Computed values

Crystal & Method & Remark & Result \\
\hline
melt-quenched amorphous Ga$_{0.07}$Te$_{0.85}$Se$_{0.08}$ & r2SCAN+rVV10 & a learned potential made the glass & material density 5.609 g/cm³; E-modulus 19.6 GPa; CN_avg 2.40; mean bond length 2.767 Å; energy of formation 0.0283 eV atom⁻¹ \\
melt-quenched amorphous Al$_{0.39}$Si$_{0.31}$Hf$_{0.21}$Zr$_{0.09}$O$_{1.8}$ & r2SCAN+rVV10 & a learned potential made the glass & material density 4.592 g/cm³; E-modulus 120 GPa; average cation coordination number 4.88; mean bond length 1.880 Å; energy of formation -3.26 eV atom⁻¹ \\
amorphous Mg50Zr50 oxide & r2SCAN+rVV10 & a learned potential made the glass & material density 4.542 g/cm³; E-modulus 139 GPa; average cation coordination number 5.65; mean bond length 2.088 Å; energy of formation -3.35 eV atom⁻¹ \\
melt-quenched amorphous Hf$_{0.41}$Al$_{0.23}$Lu$_{0.21}$La$_{0.15}$O$_{1.71}$ & r2SCAN+rVV10 & a learned potential made the glass & material density 7.591 g/cm³; E-modulus 118 GPa; average cation coordination number 5.92; mean bond length 2.149 Å; energy of formation -3.63 eV atom⁻¹ \\
melt-quenched amorphous Zn$_{0.36}$Ga$_{0.33}$W$_{0.17}$In$_{0.14}$O$_{1.57}$ & r²SCAN & a learned potential made the glass & low-frequency dielectric constant 12.5 \\
melt-quenched amorphous Al$_{0.59}$Hf$_{0.41}$O$_{1.71}$ & r2SCAN with HSE06's shift & a learned potential made the glass & calculated optical band gap E$_g$ from the Tauc plot 5.81 eV; refractive index at 633 nm 1.876 \\
amorphous La36Bi30Ti23Si11 oxide & r2SCAN with HSE06's shift & a learned potential made the glass & calculated optical band gap E$_g$ from the Tauc plot 3.85 eV; refractive index at 633 nm 2.171 \\
amorphous Ge15Se50Te35 & r2SCAN+rVV10 & a learned potential made the glass & material density 4.802 g/cm³; E-modulus 15.1 GPa; CN_avg 2.36; mean bond length 2.512 Å; energy of formation -0.0378 eV atom⁻¹ \\
amorphous Hf65Ta25Zr10 oxide & r2SCAN with HSE06's shift & a learned potential made the glass & calculated optical band gap E$_g$ from the Tauc plot 4.87 eV; refractive index at 633 nm 2.136 \\
amorphous Si51Al26Sr23 oxide & r2SCAN+rVV10 & a learned potential made the glass & material density 2.939 g/cm³; E-modulus 66.2 GPa; average cation coordination number 4.67; mean bond length 1.982 Å; energy of formation -3.14 eV atom⁻¹ \\
melt-quenched amorphous In$_{0.61}$Mg$_{0.2}$Zn$_{0.19}$O$_{1.31}$ & r2SCAN with HSE06's shift & a learned potential made the glass & refractive index at 633 nm 2.054 \\
amorphous Co56P25B19 & r²SCAN & a learned potential made the glass & material density 7.048 g/cm³; CN_avg 10.2; mean bond length 2.333 Å; energy of formation -0.158 eV atom⁻¹ \\